{"formula": "gaseous TiCl2Br", "case": "name: bromodichlorotitanium", "xc": "binary-encounter-Bethe (BEB) theory on Hartree-Fock orbitals with an ωB97M-V threshold", "remark": "not checked against measurements; its ionization threshold is unsure", "electron-impact ionization rate coefficient (Maxwellian electrons, kT = 2 eV) [m³/s]": 2.3e-16, "electron-impact ionization rate coefficient (Maxwellian electrons, kT = 3 eV) [m³/s]": 2.3e-15, "electron-impact ionization rate coefficient (Maxwellian electrons, kT = 5 eV) [m³/s]": 1.7e-14}